First-principles data

hydroxylated monoclinic HfO2(-111), with 2.3 terminal OH, 2.3 bridging OH and 2.3 H2O per nm², one impact of a neutral 50 eV Ar atom, normal incidence, impact parameter 1.16 Å to H (0.2 Å above the top) and 1.18 Å to O (0.3 Å below the top), slab at 0 K / r2SCAN molecular dynamics (remark: the total energy wasn't well conserved; one trajectory, not a mean) / kinetic energy of the atoms that stay (at the run's end, after 317 fs) 14.07 eV / gain in potential energy (at the run's end, after 317 fs) 18.77 eV / energy carried off by the damping that stands for the surrounding solid (at the run's end, after 317 fs) 10.17 eV
amorphous In-Zn oxide (In:Zn = 1:1), In atom (bonded to 5 O and 1 H; to 5 O without the defect; 2.15 Å from the defect) at an O vacancy with one H 2.0 Å away (charge -1; as H on metal; the missing O was bonded to 1 In and 3 Zn; the metals nearest to the vacant site are In at 1.6 Å, Zn at 1.9 Å, Zn at 2.1 Å, Zn at 2.6 Å and Zn at 3.3 Å) / LAK on r2SCAN geometries (remark: such values missed their lab check, which had only other elements; a learned potential made the glass; it may ionize in a larger cell; metals trap two of the electrons, and in HSE06 such forms are almost never as stable as charge +1) / quadrupole coupling C_Q of ¹¹⁵In -160 MHz